We ran optB88-vdW on the (001) face of monoclinic LaSbO4 (C2/c) (10.2 Å film) and found that its calculated band gap is 2.09 eV.